Au3In2Ag in C2/m; DFT (PBE) (remark: doubtful: it includes the strain energy of another functional's geometry); ΔE_f: -0.05 eV/atom
IrAg2CuAl2 in P-4m2, no. 115, at 16 GPa; DFT (PBEsol); ΔV/V_0: -10.22 %
SnSi7C8 in Pm; DFT (r2SCAN); ΔE_f: -0.15 eV/atom
HfNbAlC in P-6m2, P-6m2 order with 33% unlike pairs; MACE-MPA-0 (machine-learned potential); V/N: 15.8 Å³ per atom
TiSiO4 (titanium orthosilicate) in P-3m1, no. 164; DFT (PBEsol); V/N: 20.3 Å³ per atom
Sc2Ge2S5 in P-3m1; DFT-LDA; stiffness matrix element C13: 25.97 GPa; stiffness matrix element C33: 75.93 GPa; stiffness matrix element C44: 19.38 GPa
In3Al in P-6m2, no. 187; PET-OMat-S (machine-learned potential); ΔE_f: 0.12 eV/atom
NbTi3O8 in P2/m, no. 10; PET-OMat-S (machine-learned potential); V/N: 11.1 Å³ per atom